Calculated properties

With r2SCAN+rVV10 with HSE06's edges, we obtain for tetragonal Ca4Tl3Sn (space group P4/mmm) a r2SCAN+rVV10 n-type SBH with GaN(10−10) using band edges from HSE06 of 1.42 eV and a r2SCAN+rVV10 p-type SBH with GaN(10−10) using band edges from HSE06 of 1.83 eV. Calculations on η-Hf3N2 (space group R-3m) (partner: GaN(10-10), face: (0 0 1)) with r2SCAN+rVV10 with HSE06's edges yield a r2SCAN+rVV10 n-type SBH with GaN(10−10) using band edges from HSE06 of 1.35 eV and a r2SCAN+rVV10 p-type SBH with GaN(10−10) using band edges from HSE06 of 1.90 eV. With r2SCAN+rVV10 with HSE06's edges, we obtain for beta-ZrSi (space group Cmcm) (partner: GaN(10-10), face: (0 1 0)) a r2SCAN+rVV10 n-type SBH with GaN(10−10) using band edges from HSE06 of 1.39 eV and a r2SCAN+rVV10 p-type SBH with GaN(10−10) using band edges from HSE06 of 1.86 eV.